{"compound": "Cr2RbF6", "space_group": "C2", "method": "r²SCAN+U", "mean atomic volume [Å³ per atom]": 17}
{"compound": "FeEu2O4", "space_group": "I4/mmm", "method": "r²SCAN+rVV10", "mean atomic volume [Å³ per atom]": 13}
{"compound": "ordered Sr0.5Ca0.5AgP", "space_group": "P-3m1", "method": "HSE06", "mean atomic volume [Å³ per atom]": 22}
{"compound": "Zn3Co2Y4", "space_group": "P2/m", "method": "r2SCAN", "mean atomic volume [Å³ per atom]": 21}
{"compound": "RhYSi", "space_group": "P4/nmm", "method": "r²SCAN+rVV10", "mean atomic volume [Å³ per atom]": 19}
{"compound": "NiPd2F6", "space_group": "P42/mnm", "method": "r²SCAN+U", "mean atomic volume [Å³ per atom]": 13}
{"compound": "C2N2S4", "space_group": "C2", "method": "r²SCAN+D4", "mean atomic volume [Å³ per atom]": 22}
{"compound": "KGeRuO5", "space_group": "C2/c", "method": "r2SCAN", "mean atomic volume [Å³ per atom]": 13}
{"compound": "Pt2CoFe", "space_group": "P4/mmm", "method": "r²SCAN+rVV10", "mean atomic volume [Å³ per atom]": 14}
{"compound": "manganese(II) iodate (Mn(IO3)2)", "space_group": "P21", "method": "r2SCAN", "mean atomic volume [Å³ per atom]": 15}
{"compound": "ordered Zr0.5Ti0.5Zn", "space_group": "Fm-3m", "method": "r2SCAN", "mean atomic volume [Å³ per atom]": 17}
{"compound": "PdLi2As2", "space_group": "P21/c", "method": "r2SCAN", "mean atomic volume [Å³ per atom]": 17}
{"compound": "Fe4N3", "space_group": "Pm-3m", "method": "r2SCAN", "mean atomic volume [Å³ per atom]": 10}
{"compound": "TiRaO3", "space_group": "C2221", "method": "r2SCAN", "mean atomic volume [Å³ per atom]": 14}
{"compound": "KZn2BO3Cl2", "space_group": "R32", "method": "r2SCAN", "mean atomic volume [Å³ per atom]": 21}
{"compound": "VLiF3", "space_group": "R32", "method": "r2SCAN", "mean atomic volume [Å³ per atom]": 11}